First-principles data

a-In-Ga-O (cation ratio In:Ga = 3:1), O atom (bonded to 2 In and 1 Ga; 3.51 Å from the defect) at an O vacancy with one H 3.7 Å away (charge -1; as H on metal; the missing O was bonded to 2 In and 1 Ga; the metals nearest to the vacant site are In at 2.0 Å, In at 2.0 Å, In at 3.4 Å, In at 3.4 Å and In at 3.5 Å) by HSE06 on r2SCAN geometries (remark: such values missed their lab check; a learned potential made the glass; metals trap two of the electrons, and in HSE06 such forms are almost never as stable as charge +1) => ¹⁷O quadrupole coupling constant (C_Q) 5.33 MHz
a-Ga-Zn-O (cation ratio Ga:Zn = 5:1), Ga atom (bonded to 4 O; 2.06 Å from the defect) at an O vacancy with two H 2.7 and 4.2 Å away (charge +2; as one H on metal and a hydroxyl; the missing O was bonded to 3 Ga; the metals nearest to the vacant site are Ga at 2.0 Å, Ga at 2.1 Å, Ga at 2.4 Å, Ga at 2.8 Å and Ga at 3.4 Å) by HSE06 on r2SCAN geometries (remark: such values missed their lab check; a learned potential made the glass) => nuclear quadrupole coupling constant C_Q of ⁷¹Ga 18.8 MHz
free-standing ZrO₂ slab (parent phase: polar orthorhombic Pca21, orientation: (100), cation layers: 6), polar c direction, nothing adsorbed, each 51 Å² 1×2 cell with 1 O vacancy and 1 Mg in place of Zr, Mg in the top cation plane by LDA on r2SCAN+rVV10 geometries (remark: not checked against measurements; the doped film is only metastable) => energy of solution of Mg from B1 MgO, releasing monoclinic ZrO₂ 0.037 eV per Mg, dopant-induced shift in the vacuum-level step ΔE_vac (dopant side minus far side) -0.02 eV
Ge dangling bond (backed by three O) with added OH near the interface of nitrided GeO2 on Ge(001), at a depth of 5.1 Å in amorphous GeO₂ from interface 1 by HSE06 (remark: one site in one model; shallow levels aren't counted; a lower structure may be missing) => q for all EF within the Ge band gap 0.00 e
CH₃CHOH* on hfac-precovered Ru(0001) (1.3 hfac/nm²), 1.59 nm² cell, hfac: hexafluoroacetylacetonate by RPBE//rev-vdW-DF2 (remark: the same calculation in rev-vdW-DF2 missed its lab check on clean surfaces) => formation energy relative to CH₄(g), H₂O(g) and H₂(g) 2.38 eV
am-InGaZnO₄, O atom (bonded to 2 Ga and 1 Zn; 3.15 Å from the defect) at interstitial H (charge +1; as a hydroxyl; nearest metals Ga at 2.3 Å, In at 2.5 Å, Zn at 2.5 Å, In at 2.8 Å and In at 3.4 Å) by HSE06 on r2SCAN geometries (remark: such values missed their lab check; a learned potential made the glass; includes a lasting rearrangement of the glass) => ¹⁷O quadrupole coupling constant (C_Q) 6.19 MHz
hydroxylated α-Al₂O₃(11̄02) surface with 4.1 terminal and 4.1 bridging OH groups per nm², C atom (bonded to 3 H and C; 3.3 Å above the adsorbate-free surface's top heavy atom) of intact adsorbed acetylacetone (enol), at a coverage of 0.82/nm² by r2SCAN+rVV10 (remark: at best metastable, as a reacted form is lower) => length of the C–H bond 1.09 Å, r(C-C) 1.49 Å
amorphous In-Ga-Zn-O (In:Ga:Zn = 1:3:2), Ga atom (bonded to 4 O at 1.82 to 1.92 Å), pristine structure from quench run 8 by r2SCAN (remark: such values missed their lab check; a learned potential made the glass) => nuclear quadrupole coupling constant C_Q of ⁷¹Ga 20.5 MHz, quadrupole asymmetry parameter η 0.80
H-adsorbed monolayer MoS₂ at a coverage of 1.4 H nm⁻², reaction H(g) → H(surface), 1.40 nm² slab cell by r2SCAN+rVV10 (remark: not checked against measurements) => mean energy of reaction for building up this coverage from zero -1.04 eV
Ge–Ge bond cleavage in Ge(GeH₃)₂(OH)-GeH₃ (Ge cluster model) by H2O, assisted by NH₃, in aqueous solution, 3 extra explicit H2O, [etchant] = 1 M, associative pathway by ωB97M-V/SMD//B3LYP-D4 (remark: this method missed its lab check) => Gibbs free energy of the reactant complex relative to the separated reactants at 25 °C 18.7 kJ mol⁻¹, ΔG of the first intermediate (adduct) vs. separated reactants at 25 °C 65.4 kJ mol⁻¹, ΔG‡ of TS2 (Ge–Ge scission, 25 °C) measured from the separated reactants 103.3 kJ mol⁻¹, free energy of intermediate 2, with the bond cleaved and a new group on the centre, relative to the isolated reactants at 25 °C 92.0 kJ mol⁻¹, free energy of the third activated complex (H transfer) relative to the sum of the individual reactant free energies at 25 °C 118.0 kJ mol⁻¹, Gibbs free energy of the product complex relative to the separated reactants at 25 °C 17.2 kJ mol⁻¹
gaseous MnCp(OH), name: (cyclopentadienyl)(hydroxo)manganese by G0W0@ωB97X-D3(BJ)//ωB97X-D3(BJ) (remark: not checked against measurements) => binding energy of occupied level 13 counted down from the HOMO, degenerate levels counted once 14.0 eV, binding energy of occupied level 14 counted down from the HOMO, degenerate levels counted once 14.0 eV, binding energy of occupied level 15 counted down from the HOMO, degenerate levels counted once 15.2 eV, binding energy of occupied level 16 counted down from the HOMO, degenerate levels counted once 15.7 eV, binding energy of occupied level 17 counted down from the HOMO, degenerate levels counted once 17.6 eV, binding energy of occupied level 18 counted down from the HOMO, degenerate levels counted once 18.1 eV
gas-phase conversion of MoOCl₃ to MoO(NH₂NH)Cl₂ via protonolysis by N₂H₄ with release of HCl by transition-state theory with Eckart tunneling on PW6B95-D3(BJ)//ωB97X-D3(BJ) (remark: the same calculation in ωB97M-V missed its lab check on rates; overstated, as the saddle lies below the reactants) => log10 rate constant (cm3 molecule-1 s-1, 100 °C, high-P limit) -12.9, log10 rate constant (cm3 molecule-1 s-1, 200 °C, high-P limit) -13.4, log10 rate constant (cm3 molecule-1 s-1, 300 °C, high-P limit) -13.8, log10 rate constant (cm3 molecule-1 s-1, 400 °C, high-P limit) -14.0
GaN in the flat-layer P6_3/mmc-type hexagonal structure (planarity imposed), 33.3% of cation sites occupied by Lu, epitaxially strained to the (0001) plane of the wurtzite phase at +2% biaxial strain, single Ga₃₂Lu₁₆N₄₈ SQS by r2SCAN (remark: not checked against measurements) => energy relative to the wurtzite film 256.0 meV per formula unit
amorphous HfO2 with 6.7 OH per nm², C atom (in C4H10AlO; bonded to 3 H and Al) of the adsorbed product of the step O-H* + AlMe2(OiPr) → O-AlMe(OiPr)* + CH4, coverage 0.84 per nm² by PBEsol ΔSCF on r2SCAN+rVV10 geometries (remark: not checked against measurements; one small patch, and a learned potential made the glass; the product may have lower forms) => ΔEB(C 1s) relative to gaseous Me2AlOiPr (reference C bound to 3 H and Al) -1.44 eV
amorphous In-Zn oxide (In:Zn = 1:2), Zn atom (neighbours O at 1.95, 1.98 and 1.99 Å; H at 1.67 Å; nearest metal Zn at 3.00 Å; 1.67 Å from the defect) at an O vacancy holding one H (charge +1; as H on metal; the missing O was bonded to 1 In and 3 Zn; nearest metals Zn at 1.9 Å, Zn at 2.0 Å, In at 2.3 Å, Zn at 2.6 Å and Zn at 3.4 Å) by LAK ΔSCF on r2SCAN geometries (remark: not checked against measurements; a learned potential made the glass; without the cell's charged background, about 0.2 eV higher per unit of positive charge) => Zn 2p binding energy relative to the average for zinc in the defect-free film 0.25 eV
wurtzite GaN (space group P6₃mc, no. 186), Mn–In defect pair (Mn_Ga–In_Ga), charge +1, spin 3/2, about C1 symmetry, nucleus: N with 1 Mn at 1.88 Å and 3 Ga at 1.99 to 2.01 Å, 1.88 Å from the atom with the most spin by r2SCAN on HSE06 geometries => ¹⁴N quadrupole coupling constant e²qQ/h 1.07 MHz, atomic spin population (Voronoi partitioning) -0.038 electrons